* monoclinic Li2Ga2Se3Te (C2), +2% biaxial strain parallel to (010): PET-OMat-S (machine-learned potential) average volume per atom 26.1 Å³/atom